Simulation summary

Task: estimate the the study of doping limits (r²SCAN, against HSE06's band edges) result for SnGe₃O₈ (space group Cmmm, #65).
Answer: p-type Fermi-level pinning energy above the valence-band maximum 0.91 eV and n-type dopability limit below the conduction-band minimum (CBM) -1.47 eV

Task: estimate the HSE06 result for MnGe2O6 (space group Pbcn).
Answer: theoretical VBM–CBM gap 3.27 eV

Task: estimate the r2SCAN result for TiIr (space group Pm-3m).
Answer: ΔH_f -0.84 eV atom⁻¹

Task: estimate the HSE06 result for Sr₁₆PtTe₁₅O₆₄ (space group P2, #3).
Answer: theoretical VBM–CBM gap 2.17 eV

Task: estimate the r2SCAN result for a neutral O monovacancy in Ba₂HfOsO₆ (space group Fm3̄m, #225).
Answer: net moment change per monovacancy (ΔM_vac) 0.00 μB

Q: What does r²SCAN+D4 give for Si₂Te (space group Cmcm, #63)?
A: The volume is 26.0 Å^3/atom.

Q: What does HSE06 give for Cu₂ZnSiTeSe₃ (space group Cm, #8)?
A: The theoretical VBM–CBM gap is 1.34 eV.

Q: What does r²SCAN+rVV10 give for KNa₃Ba₂O₄ (space group P2₁/m, #11)?
A: The magnetic moment is 0.00 μ_B/atom.

Q: What does HSE06 give for SrSi₃O₇ (space group P2₁, #4)?
A: The ΔH_f is -2.98 eV atom⁻¹.

Task: estimate the r²SCAN+rVV10 result for Yb₆Mg₂Sb₂Te₅ (space group R3̄m, #166).
Answer: volume 29.4 Å^3/atom

Q: What does r²SCAN+U ΔSCF, scaled to measurement give for Sr₂AlPN₄ (space group I4̄, #82)?
A: The predicted lowest Ce³⁺ 4f → 5d excitation energy is 2.60 eV.

Task: estimate the HSE06 result for YZrNbO6 (space group Pban).
Answer: theoretical VBM–CBM gap 5.28 eV

Task: estimate the r²SCAN+rVV10 result for Y2O2Te (space group I4/mmm).
Answer: volume 18.9 Å^3/atom

Task: estimate the the study of adsorption in HSE06+D4 (starting from r²SCAN's structures) result for the (001) surface of MnCr3O6 (space group P21).
Answer: HSE06+D4 adsorption energy of hydrogen -0.40 eV

Task: estimate the r²SCAN+rVV10 result for the (010) surface of KGaTi2O6 (space group Cmcm).
Answer: semilocal IP 4.57 eV and CBM depth below vacuum (semi-local functional) 1.00 eV

Task: estimate the r2SCAN result for Zr₃₆Cd₁₅In₃N₁₉ (space group P6̄m2, #187).
Answer: calculated density 7.32 g/cm^3, energy above the convex hull of competing phases 49 meV atom⁻¹, E_coh per atom 5.46 eV atom⁻¹ and DOS(E_F) 0.34 per eV per atom